{"formula": "LiIn3Sb2Te2", "sg": "P-4m2", "xc": "SevenNet-0 (machine-learned potential)", "lowest optical phonon at the zone centre (negative if imaginary) [cm⁻¹]": 31.81}
{"formula": "ZnTe", "sg": "P6422", "case": "-2.4% uniaxial strain along [1-100]", "xc": "PBEsol", "energy relative to the unstrained cell [meV/atom]": 3.587, "uniaxial stress, positive in tension [GPa]": -1.674}
{"formula": "Cd5MgS4Te2", "sg": "P3m1", "xc": "MACE-MPA-0 (machine-learned potential)", "lowest optical phonon at the zone centre (negative if imaginary) [cm⁻¹]": 19.60}
{"formula": "TiCoCuAl", "sg": "Pmmm", "xc": "PET-OMat-S (machine-learned potential)", "bulk modulus [GPa]": 144}
{"formula": "Zn3CdO2SeS", "sg": "P1", "xc": "LDA", "remark": "doubtful: it includes the strain energy of another functional's geometry", "energy of mixing from Zn3CdO2S2 and Zn3CdO2Se2 in the C2 structure [meV/atom]": 3.885}
{"formula": "wurtzite-stannite MgCu2SiSe4", "case": "+1.2% uniaxial deformation along [010]", "xc": "PBEsol", "remark": "doubtful", "static dielectric constant": 10.4}
{"formula": "Na2InGaH4", "sg": "Amm2", "xc": "QSGW", "calculated smallest direct gap [eV]": 2.367}
{"formula": "Na3ClBr2", "sg": "P-3m1", "case": "under 0.5 GPa", "xc": "SevenNet-l3i5 (machine-learned potential)", "volume [Å³ per atom]": 25.4}